Calculated properties

formula  symmetry  theory  polycrystalline shear modulus in the Voigt-Reuss-Hill approximation [GPa]  VRH Young's modulus [GPa]  Voigt-Reuss-Hill Poisson ratio ν_VRH  longitudinal sound speed in the polycrystalline material [km s⁻¹]  transverse wave speed c_T in a polycrystalline solid [km s⁻¹]
Ba2CaF6  Immm  DFT-PBEsol  24.51  65.58  0.338  4.662  2.307